Calculated properties

[optB88-vdW] Ag2AsS3 (space group Imm2), -1.5% biaxial strain in the (100) plane (remark: doubtful: the average over energy may be far from the value at the Fermi level itself, and can even change the other way): density of states within about 0.2 eV of the Fermi level = 0.619 states/eV per atom
[r2SCAN] AgAlSiSe4 (space group I-4, tetragonal), [001] axis strained uniaxially by -2%: theoretical band gap = 2.28 eV
[PBEsol] gallium orthovanadate (GaVO4) (space group F-43m, cubic): formation energy = -2.15 eV per atom
[CAM-B3LYP] MnBeZn2O4 (space group I-42m, tetragonal): largest spin moment on one atom = 4.258 μB